Computed values

IrH(PF3)3 adsorbed on the Ir(111) surface precovered with 5.0 × 10^14 P atoms/cm², surface cell area 1.61 nm² by rev-vdW-DF2 -> shortest Ir-P distance (adsorbate Ir, surface P) 2.29 Å, longest Ir-P bond length in the adsorbate 2.25 Å, longest F-P bond length in the adsorbate 1.58 Å, d_Ir–H of the adsorbed species 1.64 Å